formula, symmetry, theory, result
LaYGeN2O2, P3m1, HSE06 hybrid DFT, calculated direct band gap 2.768 eV; mh* (harmonic average over directions) 2.056 m0
ordered Si2Se2.5S0.5, C2/m, DFT (PBEsol), formation energy per atom -0.24 eV atom⁻¹
SnSi7, R-3m, DFT (PBEsol), calculated VBM–CBM gap 0.00 eV
Zr3NbTi2Ge4, Amm2, PBEsol+SOC, DOS near EF (about ±0.2 eV) 0.855 states/eV per atom